Simulation summary

VSiTe3 (2L) by r2SCAN+rVV10 -> interfacial normal stiffness 45.8 GPa/nm, interlayer sliding stiffness 15.3 GPa/nm, vertical distance between the layers' facing surface atoms 3.415 Å